Simulation summary

MgLu2O4 (Imma) by r2SCAN => electron effective mass 0.39 mₑ
GaInAsSb (Pmm2) by r2SCAN (remark: without LO-TO splitting) => highest phonon wavenumber at q = 0 (without LO–TO splitting) 224 cm^-1